DFT results

Within hybrid DFT (HSE06), Y2MgAl in No. 123 is found to have a calculated band gap of 0.0 eV.
Within hybrid DFT (HSE06), In5AlP6 in Pm (+2.25% biaxial strain in the (010) plane) is found to have a calculated band gap of 1.4 eV.
Pt3Ag in Pmm2 was studied in HISS, where its calculated band gap equals 0.0 eV.
Within hybrid DFT (HSE06), NiPd2CuSn4 in No. 12 (-2.4% uniaxial strain along [001]) is found to have a calculated band gap of 0.0 eV.
Within DD-PBE0, Cl in No. 64 (at 3 GPa) is found to have a calculated band gap of 4.8 eV.
Ge2HCl5 in No. 14 was studied in HSE06+D3, where its calculated band gap equals 5.2 eV.
Within hybrid DFT (HSE06), LiSr2AuO4 in P4/mmm is found to have a calculated band gap of 3.0 eV.
Within revTPSS, ZrNb2Si2C5 in No. 156 (P3m1 order with 30% unlike pairs) is found to have a calculated band gap of 0.0 eV.